MgCdTeS [Pm] by DFT (PBEsol) -> volume 28.3 Å³/atom